Simulation summary

Crystal & Symmetry & System & Functional & Remark & Result \\
\hline
Gd$_4$ZrIn$_6$Al$_9$ & R$\bar{3}$m & - & PBE+U & - & E$_{form}$ -0.35 eV per atom \\
2H-WTe$_2$ & P6$_3$/mmc & - & DFT (LDA) & - & atomic volume 23.9 Å³/atom \\
CuZnSn2O6 & R3 & at 4 GPa & DFT-PBE & - & atomic volume 11.5 Å³/atom \\
LuTaO4 & P21/c & - & SevenNet-0 (machine-learned potential) & - & VRH shear modulus G 52.92 GPa; isotropic Young's modulus in the Voigt–Reuss–Hill (VRH) scheme 129.3 GPa; VRH Poisson's ratio 0.222; polycrystalline longitudinal sound velocity 3.994 km/s; S-wave velocity of the polycrystalline material 2.387 km/s; elastic-constant Debye temperature T$_D$ 338.8 K \\
Mg$_6$S$_3$SeTe$_2$ & P3m1 & - & DFT-PBE & - & E$_{form}$ -1.16 eV per atom \\
ordered W$_{0.25}$Mo$_{0.75}$Te$_2$ & Imm2 & +2% biaxial strain in the (010) plane, other dimensions held & rev-vdW-DF2 & - & mean nearest-neighbor separation 2.747 Å; minimum first-shell coordination distance d$_{min}$ of Te 2.746 Å; longest Te–neighbour distance in the first coordination sphere 2.750 Å \\
CrFeCoSi & F$\bar{4}$3m & at 5 GPa & DFT-PBE & - & lattice constant a 5.613 Å; mass density 7.318 g/cm3; mean nearest-neighbor separation 2.431 Å; minimum first-shell coordination distance d$_{min}$ of Si 2.431 Å; longest Si–neighbour distance in the first coordination sphere 2.431 Å; relative volume variation -2.291 % \\
ZrHf3Si4 & Pmm2 & on the lattice of ZrTi3Si4 & DFT-PBEsol & - & theoretical band gap E$_g$ 0.00 eV \\
ordered CsPbCl$_{1.5}$I$_{1.5}$ & Pmm2 & at 1 GPa & HSE06@PBE & - & theoretical band gap E$_g$ 2.30 eV \\
ordered Sn$_{0.25}$Si$_{0.75}$O$_2$ & C2 & -3.6% biaxial strain in the (001) plane & rigid-ion Morse (force field) & - & atomic volume 13.8 Å³/atom \\
Zr$_2$NbN$_3$ & C2/m & - & MACE-MPA-0 (machine-learned potential) & - & atomic volume 11.8 Å³/atom \\
NbWMo$_2$S$_8$ & Cm & +1.2% uniaxial strain along [010] & PBE+D3(BJ) & - & theoretical band gap E$_g$ 0.00 eV \\
ordered Zr$_{0.5}$Ti$_{0.5}$O$_2$ & P$\bar{4}$m2 & at 10 GPa & rSCAN & doubtful & directionally averaged hole effective mass (harmonic mean) 1.164 m0 \\
Co$_2$PdPtCu$_4$ & P4mm & +1.5% biaxial strain in the (001) plane & EAM (force field) & - & elastic strain energy 1.642 meV atom⁻¹; average in-plane normal stress (+ tensile, − compressive) 1.369 GPa \\
LiPdO6Cl & P312 & - & PET-OMAD-S (machine-learned potential) & - & VRH shear modulus G 28.10 GPa; isotropic Young's modulus in the Voigt–Reuss–Hill (VRH) scheme 75.01 GPa; c$_{11}$ 252.6 GPa; c$_{12}$ 110.3 GPa; c$_{13}$ 15.78 GPa; c$_{33}$ 68.83 GPa \\
ordered In$_{0.25}$Ga$_{0.625}$Al$_{0.125}$P & P3m1 & - & PET-OMAD-S (machine-learned potential) & - & incompressibility 74 GPa \\